When neutral aqueous hydrolysis of the Si–O linkage in a Si(NH2)3-OSiH3 cluster representing silicon oxynitride (associative reaction in pure water with 3 more waters included explicitly) is calculated with r2SCAN-D4/SMD//B3LYP-D4 (remark: this method missed its lab check), the Gibbs free energy of TS4 (Si–O bond formation) relative to the separated reactants at 25 °C is 37.3 kJ/mol, the Gibbs free energy of the fourth intermediate (adduct) relative to the separated reactants at 25 °C is -23.9 kJ/mol, the relative free energy ΔG of the Si–O bond-breaking transition state TS5 at 25 °C (separated reactants taken as zero) is 21.3 kJ/mol and the free energy of the product complex with respect to the isolated reactants at 25 °C is -34.6 kJ/mol.

When the gas-phase reaction e + TeCl(SH) → Te(SH) + Cl⁺ + 2e is calculated with ωB97M-V//ωB97X-D3(BJ) (remark: not checked against measurements), the thermochemical threshold Eth(0 K) is 15.56 eV.

We ran transition-state theory on r2SCAN+rVV10 on the reaction O-H* + MoCl5 → O-MoCl4* + HCl at a full inhibitor layer of (dimethylamino)trimethylsilane (bound by SiMe3(NMe2) + H* → SiC3H9* + C2H7N; 0.7 per nm²) on amorphous SiO2 with a methylated surface, used as a model of SiOCH, having 2.8 Si-CH3 and 1.4 OH per square nanometer (1.45 nm² supercell, gas pressure 10 Pa) (remark: not checked against measurements; one patch of a glass that a learned potential made; the slab may have a lower form; with estimated vibrations) and found that its lg(r_net / s⁻¹) per site, competing pathways excluded, T = 250 °C is -16.0, its lg(r_net / s⁻¹) per site, competing pathways excluded, T = 400 °C is -12.7 and its lg(r_net / s⁻¹) per site, competing pathways excluded, T = 550 °C is -10.5.

When the dissociation of adsorbed SiH3Cl into adsorbed SiH2Cl and H on W(110) is calculated with optB88-vdW//rev-vdW-DF2 (remark: not checked against measurements), the reaction energy with each species adsorbed separately is -0.38 eV.

We ran r²SCAN on an O atom (bonded to 1 In, 1 Ga and 2 Zn; 3.36 Å from the defect) at an O vacancy holding two H (charge +2; as one H on metal and a hydroxyl; the missing O was bonded to 1 Ga and 2 Zn; nearest metals Ga at 1.8 Å, Zn at 2.5 Å, Zn at 2.8 Å, In at 3.1 Å and Ga at 3.7 Å) in a-InGaZnO4 at a low density of 4.75 g/cm³ (remark: such values missed their lab check; a learned potential made the glass) and found that its oxygen-17 quadrupolar coupling C_Q is 3.08 MHz and its quadrupole asymmetry parameter η is 0.44.

When Si substituting for Sr in cubic strontium titanate is calculated with DD-RSH-CAM (remark: the perfect host is probably unstable at 0 K), the (0/2+) transition level above the valence band is 3.76 eV and the (0/2+) transition level below the conduction band is 0.51 eV.

When an N atom (bonded to 2 C and Mo, and to Si of the surface) of intact adsorbed Mo(NMe2)4 on amorphous Si3N4 bearing 4.3 NH2 groups and 4.3 NH groups per square nanometer (coverage 0.86 × 10¹⁴ cm⁻²) is calculated with r2SCAN ΔSCF on r2SCAN+rVV10 geometries (remark: its lab check passed, but had no case like this; one small patch, and a learned potential made the glass; the surface is metastable, as it has a lower form; partly dissociated, with a bond stretched by over 18%; a bond of the surface opens), the N 1s binding energy (referenced to the vacuum level of the adsorbate-free surface, calibrated to one measured line) is 403.52 eV, the N 1s binding energy shift relative to the substrate peak is 2.50 eV, the N 1s initial-state shift vs. the substrate line is 2.46 eV and the N 1s XPS shift due to final-state effects, measured from the substrate's own peak is 0.04 eV.

We ran HSE06+D3(BJ) on an O vacancy near the interface of amorphous HfO2 on monolayer MoS2 (d = 4.2 Å from interface 1 into a-HfO2, local coordination 3 × Hf) (remark: one site in one model; this method missed its lab check) and found that its a_iso (177Hf, atom with the most spin, q = +1) is 184.5 MHz.

We ran RPBE + dilute-defect thermodynamics on Al on Ni's site in Ni5Al3 in Cmmm (the 2a Ni site, with the a axis shorter than b) (remark: not checked against measurements) and found that its effective defect formation energy in the stoichiometric compound at low temperature is 0.43 eV.

We ran HSE06 on r2SCAN geometries on an In atom (bonded to 6 O; 2.73 Å from the defect) at interstitial H (charge +1; as a hydroxyl; nearest metals In at 2.6 Å, Zn at 2.6 Å, In at 2.7 Å, In at 2.9 Å and In at 3.0 Å) in amorphous indium zinc oxide with an atomic In:Zn ratio of 1:1 (remark: such values missed their lab check, which had only other elements; a learned potential made the glass; includes a lasting rearrangement of the glass) and found that its ¹¹⁵In C_Q is -271 MHz.

We ran LAK on r2SCAN geometries on an O atom (bonded to 3 Ga; 3.38 Å from the defect) at an O vacancy holding two H (charge +2; as one H on metal and a hydroxyl; the missing O was bonded to 3 Ga; nearest metals Ga at 1.8 Å, Ga at 1.9 Å, Ga at 2.4 Å, Ga at 3.1 Å and Ga at 3.5 Å) in amorphous form of Ga2O3 (remark: such values missed their lab check; a learned potential made the glass) and found that its oxygen-17 quadrupolar coupling C_Q is 5.71 MHz.

When the dissociation of adsorbed MoOCl2 into adsorbed MoCl2 and O on Mo(110) is calculated with harmonic transition-state theory on RPBE//rev-vdW-DF2 (remark: the saddle has no imaginary mode on a rigid slab), the log10(kf/s⁻¹) at 200 °C is 11.9, the log10(kf/s⁻¹) at 300 °C is 11.9, the log10(kf/s⁻¹) at 400 °C is 12.0 and the lg(k_rev/s⁻¹) at 300 °C, site-normalised, unit coverages is 4.8.

We ran rev-vdW-DF2 on the band of the Si-H stretch of SiH3 bonded to Si (the lower in wavenumber of 2 such; one mode per cell) at the reacting site after the step SiH4(g) → SiH3* + H* (at an atom of a step's edge and the lower terrace's nearest (bare Si and bare C); with very narrow terraces) on otherwise H-covered 4H-SiC(000-1) with bilayer steps (2.6 nm² surface cell) (remark: the product may have lower forms) and found that its mean bond distance of the stretching bonds is 1.506 Å.

When the reaction In(OCH3)* + 2 F* → In vacancy + InF2(OCH3)(g) at a top In atom (originally bonded to 3 O and 3 F) on fluorinated In2O3(111) surface of the bixbyite phase at a F coverage of 3.4 nm⁻² (1.78 nm² supercell) is calculated with RPBE//r2SCAN+rVV10 (remark: not checked against measurements), the desorption energy of the etching product is 3.93 eV.

When gaseous SiH(NCO) (name: hydrido(isocyanato)silicon) is calculated with ωB97X-D3(BJ), the net atomic charge of silicon in the Hirshfeld scheme is 0.30 e, the net atomic charge of hydrogen in the Hirshfeld scheme is -0.10 e and the Hirshfeld charge on the isocyanato ligand is -0.20 e.

We ran rev-vdW-DF2 on r2SCAN+rVV10 geometries on lone lithium adatom on suspended monolayer 1H-MoSe2 with one Mo vacancy and its entire first Se coordination shell of six atoms also vacant (remark: not checked against measurements; the top is a crossing of two electronic states; the empty opening is metastable; assumes that the spin changes freely; leaving the opening costs more) and found that its permeation barrier across the sheet, referenced to the landing site is 0.04 eV.

When the loss of one H atom from adsorbed SiH4 to the Ru(0001) surface, leaving SiH3* and H*, at a silicon precoverage of 11.8 atoms per nm² (supercell area of 1.02 nm²) is calculated with r2SCAN+rVV10//rev-vdW-DF2 (remark: the same calculation in rev-vdW-DF2 missed its lab check on clean surfaces' barriers; the surface itself rearranges; the layer rearranges into a lower form than its reference; the layer has a lower arrangement that the search missed), the Ea of the reverse step, with the products adsorbed apart as the reference is 1.94 eV.

We ran r2SCAN-D4//ωB97X-D3(BJ) on the reactant complex of the gas-phase reaction Al(CH3CH(CH3)O)(CH3)2 + Si(OH)2(OSiH3)2 → Al(OSi(OH)(OSiH3)2)(CH3CH(CH3)O)(CH3) + CH4 (singlet; second reactant: a molecular model of a geminal silanol; surface modeled: silica) (remark: not checked against measurements) and found that its H_rel (298 K, separated reactants as zero) is -106.6 kJ/mol.

When the reaction AlHBr2* → AlHBr* + Br* on Al-terminated Al3Ti(110) is calculated with rev-vdW-DF2 (remark: this method puts whole depositions too far uphill), the reaction energy with each species adsorbed separately is 0.29 eV.

We ran TASK on L21 InCu2Sc (remark: not checked against measurements) and found that its areal ballistic conductance for transport normal to the (001) plane is 0.532 ×10¹⁵ S/m², its areal ballistic conductance for transport normal to the (110) plane is 0.542 ×10¹⁵ S/m², its areal ballistic conductance for transport normal to the (111) plane is 0.578 ×10¹⁵ S/m² and its average Sharvin conductance per unit area over all plane orientations is 0.552 ×10¹⁵ S/m².

We ran transition-state theory on rev-vdW-DF2//r2SCAN+rVV10 (no better than guessing on published processes) on the initial uptake of bis(ethylcyclopentadienyl)ruthenium after the inhibitor (dimethylamino)trimethylsilane (100 Pa; a full layer wherever it stays) on pair of bare Ru(0001) and, as its reference, amorphous SiO2 with 4.1 OH/nm² (precursor partial pressure 10 Pa) (remark: this method missed its lab check on sticking probabilities; first steps on ideal surfaces, not a film's selectivity; one patch of a glass that a learned potential made; the slab has a lower form; this approach missed its lab check on selectivity; uptake on Ru(0001) is rough; uptake on SiO2 may be too high) and found that its log10(R_Ru(0001)/R_SiO2) for uptake at 150 °C is 45.3 and its log10(R_Ru(0001)/R_SiO2) for uptake at 250 °C is 36.9.

When a surface Al atom (bonded to 4 N, and to Al of the adsorbate; 1.1 Å below the adsorbate-free surface's top heavy atom) beside intact adsorbed AlCl3 on bare AlN(10-10) (coverage 1.08 per nm²) is calculated with HSE06 ΔSCF on r2SCAN+rVV10 geometries (remark: its lab check passed, but had no case like this; its calibration, in a metal, may not carry over; at best metastable, as a reacted form is lower), the Al 2p3/2 binding energy (referenced to the vacuum level of the adsorbate-free surface, calibrated to one measured line) is 77.48 eV.

When a substrate-free layer, 0.62 nm thick, parallel to the (100) plane of gold in Fm-3m (number of atomic layers: 3, T: 300 K, transport axis: [001]) is calculated with r²SCAN (remark: not checked against measurements), the ballistic conductance per unit width is 7.77 G₀/nm, the specific ballistic conductance Gb/A is 0.972 ×10¹⁵ S/m², the bulk-normalized ballistic conductance per area is 1.12 and the conductivity normalised by its bulk value at the same constant τ is 1.10.

We ran r2SCAN+rVV10 on the reaction Hf(NMe2)4 → Hf(NMe2)3* + NMe2* (Hf(NMe2)4 = tetrakis(dimethylamido)hafnium) at a full inhibitor layer of (dimethylamino)trimethylsilane (bound by SiMe3(NMe2) → SiC5H14N* + ½ H2; 2.0 per nm²), less one molecule per cell, on Co (0001), bare (surface cell area 1.47 nm²) (remark: not checked against measurements; the inhibitors move aside, over an unknown barrier) and found that its energy change of reaction from isolated reactants to adsorbed products is -1.91 eV.

When slip by 1/2[1-10] on the (111) plane in intermetallic Cu3Au in Pm-3m (2.22 Å between the planes across the cut, 3% out-of-plane tensile strain, constant-stress enthalpy including the work term of the normal load) is calculated with PBEsol on r2SCAN geometries (remark: not checked against measurements), the unstable stacking energy, atoms relaxed only perpendicular to the fault plane is 415 mJ/m² and the generalised stacking fault energy at complete slip, with relaxation restricted to the normal direction is 110 mJ/m².

We ran r2SCAN+rVV10 on the etch step (*Si)SiF3 + H2O(g) → *SiH + SiF3(OH)(g) (H2O breaking the last Si-Si back bond; once the site has reacted with 2 HF) on Si(111):H with one H per top Si (1.15 nm² supercell) (remark: not checked against measurements) and found that its ΔE_ads before reaction (negative if bound) is -0.22 eV, its energy of the separated products relative to the separated reactants is -1.36 eV, its E(adsorbed products) − E(separated reactants) is -1.74 eV and its desorption energy of the gaseous reaction product is 0.37 eV.

When intermetallic RhIn3 in P42/mnm (r2SCAN-relaxed structure) is calculated with r2SCAN + Boltzmann transport with a constant mean free path (remark: not checked against measurements), the orbital contribution to the transverse MR ratio (3-axis avg., B·λ = 100 T·nm) is 2.5 %, the orbital contribution to the transverse MR ratio (3-axis avg., B·λ = 1000 T·nm) is 82 %, the three-axis-averaged longitudinal orbital magnetoresistance at Bλ = 100 T·nm is 1.6 % and the three-axis-averaged longitudinal orbital magnetoresistance at Bλ = 1000 T·nm is 39 %.

We ran r²SCAN on the Si adatom on TaSi2(10-10) (C40 phase, Si-terminated) (surface atoms displaced to the lowest-energy structure found in the as-cut cell) (remark: not checked against measurements; its lowest form is Si vacancy plus 2 × Si adatom; a lower path may exist; this form of the face wouldn't be stable in equilibrium) and found that its Vineyard pre-exponential factor of the jump rate along [010] is 35 THz and its absolute value of the imaginary vibrational frequency at the transition state, along [010] is 2.8 THz.

When the isolated neutral Be–C diatomic system (lowest electronic state found, relative to the separated-atom limit) is calculated with scalar-relativistic PBE0 (remark: not checked against measurements), the two-body interaction energy at 0.25 Å separation is 425.1 eV, the two-body interaction energy at 0.3 Å separation is 283.6 eV, the two-body interaction energy at 0.35 Å separation is 195.8 eV, the two-body interaction energy at 0.4 Å separation is 139.5 eV, the two-body interaction energy at 0.45 Å separation is 102.6 eV and the two-body interaction energy at 0.5 Å separation is 77.66 eV.

We ran ωB97M-V/SMD//B3LYP-D4 with no outer waters on [In(C2H3O3)(H2O)4]²⁺ dissolved in water (octahedral, singlet, ligand bound by 1 alcohol OH and 1 carboxyl O, protonated at coordinated alcohol O; ligand, in any protonation state: glycolate) and found that its q_IAO(In) is 1.72 e, its intrinsic atomic orbital charge on the glycolate ligand is -0.51 e, its mean net charge per inner-sphere water molecule in the intrinsic atomic orbital basis is 0.20 e and its charge of the most positive hydrogen atom in the intrinsic atomic orbital basis is 0.451 e.

When interstitial C at the metastable form of the coincidence interface of IrAl(110) with O-terminated α-quartz SiO2(0001) (Γ = 1/1.27 atoms/nm², 10:6 interface supercell, twisted by 0°, SiO2 lattice strained 1.4% and -0.6%) is calculated with r²SCAN (remark: not checked against measurements; an idealized interface, with no sites tried inside the SiO2; the partner has distorted; the clean interface may be only metastable; the host has moments that may be an artifact), the energy of the solute at its most stable segregation site minus that at an interstitial site in bulk IrAl is -5.11 eV.

We ran r2SCAN+rVV10 on the reaction Si-O + HBr → Si-Br + H-O of one molecule with one Si-O bond in porous methylated silica glass (SiCOH) containing two CH3 groups per three Si (modeled by Si27C18O45H54) (at one Si–O–Si linkage of 133°, 1.64 Å breaking bond selected for a low-energy saddle point, target Si bonded to 3 O and 1 C, leaving O to 2 Si) (remark: the glass is a bond-switching model) and found that its calculated band gap at Γ of the host cell before the molecule is added is 6.22 eV, its calculated Eg(Γ) of the cell in the reactant complex is 6.08 eV, its calculated zone-center band gap of the transition-state supercell is 5.10 eV and its calculated band gap Eg of the simulation cell (Γ point, product) is 6.19 eV.